Calculated properties

We ran r2SCAN+rVV10 on r2SCAN geometries on an extra In atom in ordinary-density amorphous SiO2 built by bond switching (ensemble mean over amorphous models, lowest-energy site in each) (remark: not checked against measurements; the glass is a bond-switching model) and found that its (0/+) level relative to the valence band maximum is 4.90 eV.